Calculated properties

Calculations on an isolated system of one neutral neon atom and one neutral bismuth atom (sign convention: + for a positive Bi end, state: lowest found) with scalar-relativistic r2SCAN yield a dipole at 0.6 Å internuclear separation of 2.53 D, a dipole at 0.7 Å internuclear separation of 1.86 D, a dipole at 0.8 Å internuclear separation of -2.30 D, a dipole at 0.9 Å internuclear separation of -3.17 D, a dipole at 1 Å internuclear separation of -4.72 D and a dipole at 1.1 Å internuclear separation of -4.13 D.
With ωB97M-V without VV10//ωB97X-D3(BJ), we obtain for gaseous SiMe2I2 (name: diiododimethylsilane) (remark: not checked against measurements) a mean static electronic polarisability of 18.0 Å3.